With r2SCAN, we obtain for Zn substituting for Ga in In2GaN3 in Cc (1 in 6) a unit-cell parameter a of 10.27 Å, a unit cell dimension b of 5.949 Å, a cell length c of 6.481 Å, an avg. dopant–NN distance (4 neighbors) of 2.033 Å and a ΔV/V (per-atom volumes) of 0.373 %. Calculations on the (11-20) surface of PtCu6 in R-3 (10.2 Å film) with r2SCAN yield a ⟨d_NN⟩ of 2.479 Å, a distance between the top and bottom atomic planes of the slab of 9.323 Å and a closest atom–atom distance of 2.399 Å. With HISS, we obtain for a freestanding sheet of SbSeCl in C2/m (2 layers) an electron band mass of 0.27 m0. With r2SCAN, we obtain for a neutral Ni-on-Ti antisite defect in NiTiMg in P4/nmm (24-atom cell) an electronic DOS in a window of about ±0.4 eV centered on the Fermi energy of 0.773 states/eV per atom. Calculations on Sn2BaTe3 (010) in C2/c (9.9 Å film) with PBEsol yield a conduction band minimum below the vacuum level of 3.38 eV. Calculations on Rh substituting for Pb in pyrite-type lead(IV) oxide (1 in 8) with r²SCAN+rVV10 (remark: doubtful: the moment doesn't fit the electron count, so bands are partly filled on this k-mesh) yield a calculated energy separation between the highest filled and lowest empty states of 0.000 eV. Calculations on Al8Pt6Si in R-3 with MS-B86bl yield a formation energy of -0.99 eV atom⁻¹. With r2SCAN, we obtain for ordered Ba0.5Sr0.5IrO3 in P3m1 a mean atomic volume of 14.5 Å^3/atom. With v2-sregTM, we obtain for SnCo2Zr2 (110) in Cmmm (7.4 Å film) an electronic DOS in a window of about ±0.2 eV centered on the Fermi energy of 0.772 states/eV per atom. With HSE06, we obtain for YTaN2 in Pnma (remark: doubtful: it includes the strain energy of another functional's geometry) a formation energy of -1.53 eV atom⁻¹. Calculations on RaLi2GeTe4 in I-42m with PBEsol yield a calculated band gap of 0.15 eV. With HSE12s, we obtain for Bi2PdY6 in P-62m an electronic DOS in a window of about ±0.2 eV centered on the Fermi energy of 1.138 states/eV per atom. With r²SCAN+D3(BJ), we obtain for Sn3TaSSe7 in Pm a calculated band gap of 0.00 eV. Calculations on Al2AgCo (110) in Fm-3m (4.2 Å film) with PBEsol+DMFT yield a calculated band gap of 0.00 eV. With r²SCAN+SOC, we obtain for ZnAg2La (10-10) in R-3m (7.9 Å film) an E_vac − E_F of 3.28 eV. Calculations on Zn2MgF6 in P-31m with PBEsol yield a formation energy of -2.68 eV atom⁻¹.